{"formula": "PdCuAl2", "sg": "P4/mmm, no. 123", "case": "neutral missing aluminum atom, 32-atom cell, from the pure elements", "xc": "r2SCAN+SOC", "remark": "doubtful: it includes the strain energy of another functional's geometry", "defect formation energy [eV]": 1.34}